DFT results

According to HSE, V<sub>2</sub>CdBaO<sub>7</sub> in Pnma has a calculated smallest valence-to-conduction band separation at the same k-point of 4.72 eV and a calculated fundamental gap including spin–orbit effects of 4.72 eV.
According to r²SCAN, HfZrNi6 in P63/mmc has a g(E<sub>F</sub>) of 0.16 per eV per atom.
At the r²SCAN level, Cu<sub>2</sub>V<sub>3</sub> in I4/mmm shows a V 3d electron count per atom (filled states) of 4.0, a centroid of the occupied V 3d PDOS (E<sub>F</sub> = 0) of -1.79 eV, a Cu 3d electron count per atom (filled states) of 9.7 and a centroid of the occupied Cu 3d PDOS (E<sub>F</sub> = 0) of -3.49 eV.
According to r²SCAN+rVV10, Cs2VTeSe2 in C2/m has a main component V<sub>zz</sub> of the EFG tensor at V of 5.98 ×10²¹ V/m², an EFG asymmetry parameter η at the V site of 0.64, an absolute value of eQV_zz/h at the vanadium nucleus of 7.52 MHz, a highest NQR transition frequency for V of 1.54 MHz, a main component V<sub>zz</sub> of the EFG tensor at Te of -7.53 ×10²¹ V/m² and an EFG asymmetry parameter η at the Te site of 0.32.
At the r²SCAN level, Nb6Mo3Ru in P21/m shows a Nb–Ru nearest-neighbor distance of 2.74 Å, a Nb–Mo nearest-neighbor distance of 2.75 Å and a Nb–Nb nearest-neighbor distance of 2.79 Å.
According to r²SCAN, Zn<sub>8</sub>Ca<sub>3</sub> in Immm has a Zn 3d electron count per atom (filled states) of 10 and a centroid of the occupied Zn 3d PDOS (E<sub>F</sub> = 0) of -7.43 eV.
At the r²SCAN level, Mg2PtGa in P63/mmc shows a wavelength of the dip in reflectivity of 640 nm and a R at the reflectance dip of 52 %.
At the r²SCAN level, Y3MgN in R-3c shows a g(E<sub>F</sub>) of 0.51 per eV per atom.
At the r²SCAN level, RhLa<sub>2</sub>Ge<sub>3</sub> in Fmmm shows a mean Bader atomic volume of lanthanum of 22.5 Å^3, a mean Bader atomic volume of rhodium of 24.0 Å^3 and a mean Bader atomic volume of germanium of 22.9 Å^3.
At the r²SCAN level, the 121Sb Mössbauer effect in Ti<sub>2</sub>SbS in R3m shows an isomer shift (IS) at the Sb site relative to InSb of 0.77 mm/s, a Sb Mössbauer quadrupole coupling constant e²qQ of 4.19 mm/s, a main component V<sub>zz</sub> of the EFG tensor at Sb of -9.57 ×10²¹ V/m² and an EFG asymmetry parameter η at the Sb site of 0.00.
According to r²SCAN+rVV10, Ba6As2PN in P21/c has a stiffness matrix element C<sub>46</sub> of 2.0 GPa.
At the r²SCAN level, SnAuSc<sub>4</sub>N in Cmcm shows a calculated fundamental gap including spin–orbit effects of 0.00 eV.
According to r²SCAN, RuHf<sub>2</sub>B<sub>2</sub> in P4/mbm has a shear modulus of 171 GPa, a modulus of elasticity of 412 GPa, a Poisson's ratio (μ) of 0.20, a density of 12.5 g cm⁻³, a bulk modulus B of 231 GPa and a universal anisotropy index A^U of 0.09.
According to r²SCAN, Ir<sub>2</sub>ZrSi<sub>2</sub> in I4/mmm has a density of states at the Fermi level with spin-orbit coupling of 0.31 per eV per atom and an E<sub>coh</sub> (SOC) of 6.51 eV/atom.
According to r²SCAN, TmAl2 in Fd-3m has an Al–Al nearest-neighbor distance of 2.74 Å and a Tm–Al nearest-neighbor distance of 3.22 Å.
According to r²SCAN+rVV10, InBaGe<sub>2</sub>S<sub>6</sub> in C2/c has a ΔH<sub>f</sub> of -0.87 eV/atom.
At the r²SCAN level, Au<sub>4</sub>AgSb in Cmmm shows a hyperbolic spectral bandwidth Δ(ħω) of 0.00 eV and an average interband ε₂ between 800 and 2500 nm of 34.
At the r²SCAN level, BiGeF<sub>7</sub> in P2<sub>1</sub> shows a main component V<sub>zz</sub> of the EFG tensor at Bi of 15.1 ×10²¹ V/m², an EFG asymmetry parameter η at the Bi site of 0.94, an absolute value of eQV_zz/h at the bismuth nucleus of 154 MHz, a highest NQR transition frequency for Bi of 23.7 MHz, a main component V<sub>zz</sub> of the EFG tensor at Ge of 0.77 ×10²¹ V/m² and an EFG asymmetry parameter η at the Ge site of 0.53.
At the r²SCAN level, InNi<sub>4</sub>CuSe<sub>8</sub> in F-43m shows an average Cu Bader charge of 0.46 e, an average Ni Bader charge of 0.63 e, an average In Bader charge of 1.08 e and an average Se Bader charge of -0.51 e.
According to r²SCAN, Co<sub>2</sub>Gd<sub>2</sub>Br in P-6m2 has a σ<sub>abs</sub>/V for a small spherical nanoparticle in water at λ = 400–700 nm of 14 μm²/μm³ and a σ<sub>abs</sub>/V for a small spherical nanoparticle in water at λ = 700–1350 nm of 6.6 μm²/μm³.
According to r²SCAN with spin–orbit coupling, Ta2Sb2S7 in Imm2 has a magnitude of the valence-band spin splitting of 27 meV, a spin splitting of the conduction band of 0.00 meV and a spin-splitting coefficient α<sub>CB</sub> of 0.12 eV Å.
According to r²SCAN, SrCo2Ga in P63/mmc has an intensity reflection coefficient at 450 nm of 51 %, an intensity reflection coefficient at 550 nm of 44 %, an intensity reflection coefficient at 633 nm of 48 % and an intensity reflection coefficient at 650 nm of 51 %.
According to r²SCAN+U, CoZnSi<sub>2</sub>O<sub>6</sub> in Pbca has a net magnetic moment μ of 0.00 μB/atom.
At the r²SCAN level, La2Ga2Al in P4/mbm shows a Drude plasma frequency of 2.89 eV, a Fermi-surface rms average of v<sub>F</sub> of 3.29 ×10⁵ m/s, a figure of merit ρ<sub>0λ</sub> of 20.9 ×10⁻¹⁶ Ω m², a minimum plasma energy ħω_p of 2.81 eV, a maximum plasma frequency of 3.05 eV and a ρ<sub>0λ</sub> along the best axis of 18.7 ×10⁻¹⁶ Ω m².